Calculated properties

At the TASK on r²SCAN geometries level, wurtzite-phase CdS (P6_3mc) with an In concentration of 5.5×10²⁰ cm⁻³ (2.78% of the Cd sites) (neutral dopants in a periodic supercell, lattice constants fixed at the undoped r2SCAN+rVV10 values, without SOC) (remark: the same calculation in HSE06 missed its lab check) shows a theoretical change in the band gap on doping (between the host-like band edges) of -0.122 eV.

At the TASK on r²SCAN geometries level, germanium (space group Fd-3m) with a substitutional titanium concentration of 1.4×10²¹ atoms/cm³ (3.12 at.%) (neutral dopants in a periodic supercell, undoped r2SCAN lattice parameters, without SOC, CBM taken at L) (remark: the same calculation in HSE06 missed its lab check; other states lie between the host-like edges; the band edge that is followed isn't the host's outermost in this method) shows a theoretical change in the band gap on doping (between the host-like band edges) of 0.410 eV.

At the TASK on r²SCAN geometries level, phosphorus-doped SnO2 (P42/mnm) with [P_Sn] = 5.7×10²⁰ cm⁻³ (2.08% of that sublattice) (regularly spaced neutral dopants, constrained to the pristine r2SCAN cell, no SO coupling) (remark: the same calculation in HSE06 missed its lab check) shows a theoretical change in the band gap on doping (between the host-like band edges) of -0.190 eV.